- tetragonal Mn₂Ti₃ [P4/mmm, no. 123]: DFT-r2SCAN DOS at EF 1.00 per eV per atom
- orthorhombic La₃BaTe₄ [Cmmm, no. 65]: r2SCAN+rVV10 DOS at EF 0.58 per eV per atom